- Si dangling bond back-bonded to two Si and one O near the HfO$_2$/Si(001) interface, 0.4 Å into the Si from interface 1, the upper (001) face of Si against HfO2, total charge +1, reaction: Si-H + H on an anion → bare Si + H2: HISS (remark: one path at one site in one model; the end was held apart, and is no minimum; the same calculation in HSE06 missed its lab check) E$_{final}$ − [E(isolated DB⁰) + E(H$_2$, gas) + E(h⁺ at Si VBM)] -0.37 eV
- Si dangling bond back-bonded to two N and one O near the Si$_2$N$_2$O/Si(001) interface, 3.5 Å into the amorphous Si2N2O from interface 1, total charge +1, reaction: among the atoms of Si-H + H on an anion, a step that breaks O-H and forms H-H: HSE06 (remark: one path at one site in one model; the H2 is bound to the site; the end is hardly a minimum; not checked against measurements) E$_{final}$ − [E(isolated DB⁰) + E(H$_2$, gas) + E(h⁺ at Si VBM)] 0.03 eV
- Si$_4$O$_5$N$_2$/Si(001), Si dangling bond (backed by three Si, a centre of the Pb family) near the interface, 0.9 Å into the Si from interface 1, total charge +1, reaction: among the atoms of Si-H + H in a bond of the channel, a step that breaks Si-H and Si-H and forms Si-Si and H-H: HSE06 (remark: one path at one site in one model; the H2 is bound to the site; the end differs between HSE06 and r2SCAN; this method missed its lab check) E$_{final}$ − [E(isolated DB⁰) + E(H$_2$, gas) + E(h⁺ at Si VBM)] 0.23 eV